PBE0-D3(BJ)//ωB97X-D3(BJ) gives the dissociative attachment process e + MnOF → F⁻ + MnO in the gas phase (remark: not checked against measurements) a thermodynamic energy threshold E_thr at 0 K of 1.50 eV.

DFT-HSE06 predicts that an oxygen divacancy in alpha-quartz germanium(IV) oxide (P3₁21) (charge -1, spin 1/2, about C2 symmetry, nucleus: O with 2 Ge at 1.73 to 1.75 Å, 6.28 Å from the atom with the most spin, mean of 2 alike) has a ¹⁷O A-tensor eigenvalue of smallest magnitude of -4.07 MHz, an intermediate-magnitude principal value of the ¹⁷O hyperfine tensor of -4.14 MHz, a ¹⁷O A-tensor eigenvalue of largest magnitude of -5.53 MHz and a core-polarization contribution to the ¹⁷O isotropic hyperfine coupling constant of 0.28 MHz.

rev-vdW-DF2//r2SCAN+rVV10 gives the etch step *Rh + *O → RhO(g) (the Rh is an adatom, and takes O from the terrace) on Rh(111) whose terrace holds 1.0 O atoms per nm² (0.99 nm² cell) (remark: not checked against measurements; its electronic state is in doubt; r2SCAN+rVV10's magnetism here may be an artefact; the open-shell product is less sure) an energy of reaction with the products at infinite separation of 4.43 eV and an E_des(product) of 4.22 eV.

transition-state theory on r2SCAN+rVV10 predicts that HfCl4 adsorbed on a full inhibitor layer of butylamine (bound by BuNH2 → C4H10N* + ½ H2; 2.5 per nm²), less one molecule per cell, on clean (0001) facet of Ru (1.57 nm² cell) (remark: not checked against measurements; with estimated vibrations) has an Arrhenius activation energy of molecular desorption at 250 °C of 2.97 eV, a log10 of the desorption prefactor of the molecularly adsorbed species in s⁻¹ at 250 °C of 17.6, a base-10 logarithm of the rate constant for desorption of the intact molecule in s⁻¹ at 150 °C of -17.8, a base-10 logarithm of the rate constant for desorption of the intact molecule in s⁻¹ at 250 °C of -11.1 and a base-10 logarithm of the rate constant for desorption of the intact molecule in s⁻¹ at 350 °C of -6.5.

RPBE//rev-vdW-DF2 predicts that the reaction Al(Me-amd)Cl2* → Al(Me-amd)Cl* + Cl* on Al/Rh-terminated RhAl(110) (Me-amd: N,N'-dimethylacetamidinate) has a forward barrier Ea,fwd, referenced to the adsorbed reactant of 0.07 eV and a transition-state energy relative to the gas-phase reactant of 0.15 eV.

vdW-DF2 gives RuO4 adsorbed on bare Ir(111) (coverage 0.98 per nm², intact) (remark: at best metastable, as a reacted form is lower in r2SCAN+rVV10) a shortest bond from adsorbate Ru to surface Ir of 2.67 angstrom.

HSE06 ΔSCF gives an O atom (bonded to 3 Al at 1.80 to 1.98 Å; 4.7 Å from the defect's centre; 1.2 Å into the amorphous Al2O3 from the interface) at an O vacancy (charge +2; 2.0 Å into the amorphous Al2O3 from the interface) in a stack of a-Al₂O₃/a-InGaZnO₄ stack (remark: atoms' shifts narrowly missed their lab check; one small model of the interface; includes a wider rearrangement of the stack; the band offset between the layers probably has the wrong sign; not converged with the cell's size) an O 1s XPS peak shift toward higher binding energy from the average position inside the amorphous InGaZnO₄ before the defect is introduced of 1.24 eV.

HSE06 ΔSCF on r2SCAN+rVV10 geometries gives an O atom (bonded to C, and to Al of the surface; one of 3 alike) of intact adsorbed W(CO)6 on bare (0001) surface of α-Al₂O₃ (coverage 0.73 per nm²) (remark: its lab check passed, but had no case like this; less sure, as electrons probably drifted into a level that the hole pulls down) an O 1s core ionization energy (relative to the vacuum level of the surface with no adsorbate, calibrated using one experimental peak) of 540.72 eV and an EB(O 1s) − EB(substrate O 1s) of 5.48 eV.

HSE06-D3(BJ)//r2SCAN+rVV10 gives the etch step (*Si)(*SiH)2SiF + HF(g) → (*Si)(*SiH)SiF2 + *SiH2 (HF breaking the Si-Si chain bond) on H/Si(110) at a coverage of one H on every top-layer Si atom (1.25 nm² cell) (remark: not checked against measurements) a ΔE_ads prior to reaction (< 0 when bound) of -0.26 eV and a reaction energy from separated reactants to product of -0.23 eV.

transition-state theory on ωB97M-V//r2SCAN+rVV10 predicts that the reaction N-H* + Ru(tmm)(CO)3 → N-Ru(CO)3(tmm·H)* (Ru(tmm)(CO)3 = tricarbonyl(trimethylenemethane)ruthenium) at a full inhibitor layer of acetic acid (bound by AcOH + NH2* → C2H3O2* + NH3; 4.3 per nm²) on amorphous Si₃N₄ with 4.3×10¹⁴ cm⁻² NH₂ and 4.3×10¹⁴ cm⁻² NH (1.16 nm² cell, gas at 10 Pa) (remark: not checked against measurements; its edge-sharing tetrahedra may be unusually reactive; one patch of a glass that a learned potential made; other bonds change too; the slab has a lower form; with estimated vibrations) has a log10 of the forward rate constant from the adsorbed state (s⁻¹) at 250 °C of -14.2.

DFT-r2SCAN predicts that the 12 O atoms (those within 4 Å of the defect) at interstitial H (charge -1; as H on metal; nearest metals In at 1.8 Å, In at 2.6 Å, In at 3.2 Å, In at 3.4 Å and Ga at 3.4 Å) in amorphous In-Ga-Zn oxide (In:Ga:Zn = 1:2:1) (remark: not checked against measurements; a learned potential made the glass; usually not the lowest form at this charge; without the cell's charged background, about 0.2 eV higher per unit of positive charge) has an average initial-state O 1s BE shift vs. the same atoms in the defect-free cell of 0.02 eV.

RPBE//rev-vdW-DF2 predicts that bond scission in CH₂CHCH₂* yielding CH₂CHCH* + H* on Si-terminated CoSi₂(111) after adsorption of an additional 16.1 Si atoms nm⁻² (1.12 nm² cell) (remark: not checked against measurements) has a reaction energy relative to isolated adsorbed species, without coadsorbate interactions of 0.10 eV.

r2SCAN-D4//ωB97X-D3(BJ) gives dissociative attachment of an electron to an isolated GeH₂(thf) molecule to give atomic hydrogen and a GeH(thf)⁻ anion made up of loosely bound fragments (thf: tetrahydrofuran) (remark: not checked against measurements) a thermodynamic energy threshold E_thr at 0 K of 2.05 eV.

RPBE//r2SCAN+rVV10 gives the etch step (*O)2SiF2 + HF(g) → (*O)SiF3 + *OH (HF breaking the Si-O back bond) on hydroxylated α-quartz SiO₂(0001) surface with a geminal silanol density of 9.7 OH/nm² (1.44 nm² cell) (remark: not checked against measurements) a ΔE_ads before reaction (negative if bound) of -0.36 eV, a reaction energy from the separated reactants to the product of 0.28 eV and a ΔE_rxn (separated reactants → product, most favourable site found) of 0.11 eV.

DFT-r2SCAN predicts that an In atom (bonded to 5 O; 3.78 Å from the defect) at an O vacancy holding one H (charge +1; as H on metal; the missing O was bonded to 1 In, 1 Ga and 1 Zn; nearest metals Ga at 1.8 Å, Zn at 2.1 Å, In at 2.4 Å, Zn at 3.0 Å and Ga at 3.5 Å) in amorphous form of InGaZnO₄ (remark: such values missed their lab check, which had only other elements; a learned potential made the glass; includes a lasting rearrangement of the glass; the sign means little, as η is near 1) has a ¹¹⁵In quadrupolar coupling constant C_Q of 185 MHz and a quadrupolar asymmetry of 0.94.

rev-vdW-DF2 predicts that HfCp2Cl2 adsorbed on Co(0001), with a full layer of H in fcc hollows (coverage 1.19 per nm², intact) (remark: not checked against measurements) has a ΔE_ads (negative means binding) of -0.65 eV.

r2SCAN + a Boltzmann size-effect model predicts that Pt2Mo-type Ni₂V (Immm) ((100) top surface, current along [010], single crystal with fully diffuse surfaces) (remark: not checked against measurements; its bulk resistivity comes from a calculation that missed its lab check) has a 295 K resistivity of a square nanowire, 5 nm × 5 nm cross-section of 27.8 μΩ·cm, a 295 K resistivity of a square nanowire, 10 nm × 10 nm cross-section of 20.5 μΩ·cm and a 295 K resistivity of a square nanowire, 20 nm × 20 nm cross-section of 16.9 μΩ·cm.

LAK on r2SCAN geometries predicts that an In atom (bonded to 5 O at 2.12 to 2.34 Å) in amorphous In-Ga-Zn oxide (In:Ga:Zn = 3:1:2) (defect-free, quenched sample 7) (remark: such values missed their lab check, which had only other elements; a learned potential made the glass) has a ¹¹⁵In quadrupolar coupling constant C_Q of 125 MHz.

harmonic transition-state theory on r2SCAN+rVV10//rev-vdW-DF2 predicts that the reaction H2* → 2 H* on Al-terminated θ-CuAl2(001) precovered with 15.7 Al per nm² (1.46 nm² cell) (remark: the same calculation in rev-vdW-DF2 missed its lab check on clean surfaces' barriers; the surface itself rearranges) has a log10 of the reverse rate constant in s⁻¹ at 300 °C, per site at unit coverages of 6.0 and a log10 γ at 300 °C, γ = reaction probability per gas-surface collision of -6.2.

CCSD(T)//PBE0-D3(BJ) gives the gas-phase reaction AsMe2(NCO) → AsMe2 + NCO (remark: not checked against measurements) a bond dissociation enthalpy at 298 K of 337.4 kJ mol⁻¹.

DFT-r2SCAN gives substitutional La on the In site in bixbyite diindium trioxide (Ia3̄) (on the 24d site with 6 O neighbours at a mean 2.19 Å) a nearest-neighbor La-O distance (charge state +2) of 2.32 angstrom, a lanthanum displacement from the lattice site in the +2 charge state of 0.20 angstrom, a nearest-neighbor La-O distance (charge state +1) of 2.25 angstrom, a lanthanum displacement from the lattice site in the +1 charge state of 0.05 angstrom, a nearest-neighbor La-O distance (charge state 0) of 2.30 angstrom and a lanthanum displacement from the lattice site in the 0 charge state of 0.04 angstrom.

ωB97M-V/SMD//B3LYP-D4 predicts that H₃O⁺-mediated Si–N hydrolysis in the SiN_x cluster model Si(NHSiH₃)F₂-NHSiH₃ in aqueous acid (3 further explicit waters, etchant at 1 mol/L, associative path) (remark: this method missed its lab check) has an E_elec(RC) rel. to isolated reactants of -23.5 kJ mol⁻¹, an electronic energy of the Si–O bond-forming first transition state with respect to the separated reactants of -2.3 kJ mol⁻¹, a ΔEel (separated reactants → INT1 adduct) of -47.4 kJ mol⁻¹, an electronic energy of TS2 (H transfer) relative to the separated reactants of -44.7 kJ mol⁻¹, a ΔE_elec of INT2 (adduct) vs. separated reactants of -57.2 kJ mol⁻¹ and a ΔE(TS3, Si–N cleavage) relative to isolated reactants of -28.4 kJ mol⁻¹.

RPBE//rev-vdW-DF2 predicts that the elementary step CH₃CH(CH₃)OH* + * → CH₃CH(CH₃)O* + H* on W(110) (remark: not checked against measurements) has a reaction energy relative to isolated adsorbed species, without coadsorbate interactions of -1.19 eV.

DFT-r2SCAN gives the fcc Au Σ99 STGB (tilt axis [11̄0], boundary plane (557)) (remark: not checked against measurements) a work of separation of the perfect crystal along the grain boundary planes of 1.86 J m-2.

rev-vdW-DF2//r2SCAN+rVV10 gives SiH₄ on hydroxylated β-phase Ga₂O₃(010), 5.8 terminal and 5.8 bridging OH per nm² (coverage 0.73 per nm², intact) (remark: not checked against measurements) a ΔE_ads (negative means binding) of -0.26 eV.

DFT-r2SCAN predicts that S segregated at the Σ9 (221)[11̄0] symmetric tilt grain boundary in fcc Cu (one solute atom per 0.77 nm²) (remark: only its sign was checked against measurements) has a Rice-Wang embrittlement energy per solute atom, signed negative for embrittlers and positive for cohesion enhancers, solute at its lowest-energy site on either fracture surface of -1.76 eV and a change in work of separation per area, solute in the most favourable surface site on either side of the fracture of -0.37 J m-2.

rev-vdW-DF2 predicts that the elementary step *SiH₂N(C(CH₃)(NCH(CH₃)₂))(CH(CH₃)₂) → *iPr-amd + *SiH₂ on δ-Ni₂Si(100) (Ni-terminated, axes b < a < c) (iPr-amd: N,N'-diisopropylacetamidinate) has a N–Si distance in the transition state, breaking bond of 2.57 angstrom, a TS imaginary mode frequency with a frozen slab (absolute value) of 30 cm^-1, a net Bader charge of the adsorbate at the transition state of 0.02 e and a ΔZPE‡ (forward) of -0.04 eV.

rev-vdW-DF2 predicts that ruthenium incorporated at one Al lattice site 5.3 Å beneath the Al₃Ta(110) surface (Al-terminated) has a height of Ru relative to the top atomic plane of the clean surface of -5.36 angstrom, a Ru displacement from the ideal lattice site of 0.03 angstrom, a nearest-neighbor Ru–Al distance of 2.65 angstrom, a nearest-neighbor Ru–Ta distance of 2.85 angstrom, a net Bader charge of Ru of -2.18 e and a maximum host-atom displacement Δr_max of 0.14 angstrom.

r2SCAN + T-matrix and Boltzmann transport gives Ca on Si's site in zinc-blende GeSi (F-43m) (ordered model, neutral, Ca relaxed off the site, 1e20 defects/cm³) (remark: this method missed its lab check; rough, as its electronic state depends on the k-points; the real, disordered material conducts heat much less well; rough, as an atom is too loosely held to be harmonic; sensitive to a small gap between the defect's levels) a reduction in lattice thermal conductivity at 300 K of 78 % and a defect contribution to the thermal resistivity at 300 K of 28 m K/kW.

HSE06 on r2SCAN geometries predicts that a Ga atom (neighbours O at 1.80, 1.80, 1.85 and 1.91 Å; nearest metal Zn at 2.98 Å; 2.42 Å from the defect) at interstitial H (charge +1; as a hydroxyl; nearest metals Ga at 2.4 Å, Zn at 2.5 Å, Ga at 3.2 Å, In at 3.3 Å and In at 3.6 Å) in a-In–Ga–Zn–O with cation ratio In:Ga:Zn = 1:1:2 (remark: such values missed their lab check; a learned potential made the glass; the sign means little, as η is near 1) has a NQCC C_Q for Ga-71 of 16.4 MHz and a quadrupolar asymmetry of 1.

RPBE on r2SCAN geometries gives interstitial Sn in amorphous W₂C (relaxed from the largest voids, mean over sites) (remark: the same calculation in r2SCAN missed its lab check; a learned potential made the glass; single hops understate the barrier to diffusion) a lowest single-hop migration barrier of 2.93 eV and a solution energy at the transition state of the lowest-barrier hop (bulk Sn reference) of 5.32 eV.

ωB97M-V//PBE0-D3(BJ) predicts that the gas-phase reaction Ti(OtBu)4 → Ti(OH)(OtBu)3 + Me2C=CH2 (remark: not checked against measurements) has a ΔrH(298 K) of 76.8 kJ mol⁻¹, a ΔG (298 K, 1 bar) of 19 kJ mol⁻¹, a ΔG (500 K, 1 bar) of -23 kJ mol⁻¹ and a ΔG (700 K, 1 bar) of -66 kJ mol⁻¹.